- Ag (Fm-3m), Ga on Ag's site at the 1/2⟨110⟩ edge dislocation, Burgers vector 1/2⟨110⟩, line along ⟨112⟩, glide plane (111), one defect per 9.9 Å of line: GGA-PBEsol distance between Ga and its closest neighboring atom in the bulk 2.85 Å, Löwdin atomic charge on Ga (bulk) -1.29 e